Computed values

monoclinic Sr3Ga2As4 in No. 15 was studied in r2SCAN+rVV10, where its energy release (−ΔE) on reactive uptake of O2 equals 7.88 eV per molecule and its O2 mass uptake (step 1) equals 3.4 %.
Within r2SCAN+rVV10, rhombohedral Ge2AsTe in No. 166 is found to have a crystallographic density Dx of 5.68 g/cm3, a signed distance to the hull of all other phases (positive above) of 38 meV/atom, an E_coh of 3.45 eV atom⁻¹ and an electronic density of states at the Fermi level N(EF) of 0.09 per eV per atom.